First-principles data

Compound, Symmetry, System, Method, Remark, Result, experiment
orthorhombic CrAu5 intermetallic, "Pmmm, #47", -, r2SCAN, -, lattice constant a 4.036 Å; lattice constant b 4.155 Å; lattice constant c 12.30 Å; density 16.69 g/cm³; mean distance to the nearest neighbour 2.850 Å, -
monoclinic Al2SSeTe, "Cm, #8", -, PBEsol, doubtful: two programs disagree under PBEsol, electron effective mass 0.28 electron masses, -
rhombohedral LiSnF3 (lithium tin fluoride), "R3m, #160", using the LiGeF3 cell parameters, DD-r2SCANH, -, theoretical smallest direct gap 6.599 eV, -
Rb2OsO2F4, C2/m, -, r2SCAN+D3(BJ)-ATM, -, lowest optical phonon at the zone centre (negative if imaginary) 72.00 cm⁻¹; mean electronic relative permittivity 2.574; long-wavelength refractive index (mean over directions) 1.604, -
orthorhombic NiCuIn intermetallic, "Amm2, #38", -, rVV10, -, formation energy -0.01 eV per atom, -
MnRh2Ti, Fm-3m, -, r2SCAN, without LO-TO splitting, highest zone-center phonon 244 cm⁻¹, -
tetragonal TiNbIn2 intermetallic, "P4/mmm, #123", -, r2SCAN+D3(BJ), -, volume 18.8 Å³ per atom, -
orthorhombic ordered Sn0.25Si0.75, "Cmcm, #63", -1.5% biaxial strain parallel to (100), r2SCAN, doubtful, energy relative to the unstrained cell 4.563 meV/atom, -
orthorhombic Fr3CsBr4Cl4, "Amm2, #38", -, PBEsol, doubtful, hole mass (harmonic mean over directions) 2.202 m_e, -
monoclinic Ca5SeS3Te, "Cm, #8", -, LMBJ, -, theoretical band gap 2.83 eV, -
tetragonal BaPdGe3 (barium palladium germanide), "I4mm, #107", -, optB88-vdW, -, density of states within about 0.2 eV of the Fermi level 0.411 states/eV per atom, -
SrPbSe2, P4/mmm, -, HSE06, -, volume 30.1 Å³ per atom, -
rhombohedral ordered Sn0.2Si0.3Ge0.5, "R3m, #160", -, r2SCAN, -, formation energy 0.08 eV per atom, -
cubic ordered Mg0.5Zn0.5Lu, "Fm-3m, #225", -, PBEsol, -, "elastic constant C44 51.51 GPa; Drude plasma energy (mean over directions) 3.462 eV; resistivity times mean free path, ρλ (mean over directions) 14.84 10⁻¹⁶ Ω m²; Poisson's ratio (Hill average) 0.270; longitudinal speed of sound in a polycrystal 3.485 km/s; transverse speed of sound in a polycrystal 1.957 km/s", -
ScSnSbTe4, R3m, "+2% uniaxial strain along [0001], other dimensions held", HSE06, -, theoretical smallest direct gap 0.757 eV, -
cubic Ar, "Pm-3n, #223", P = 3 GPa, HSE06+BSE, -, binding energy of the lowest direct exciton 1.713 eV; energy of the lowest bright exciton 8.582 eV; refractive index at 589 nm with excitons 1.518, "Ar (solid, Fm-3m) at ambient pressure: exciton binding energy = 2.08 eV (20 K, n = 1 exciton, including central cell correction, vacuum ultraviolet reflectance), refractive index = 1.29 (20 K)"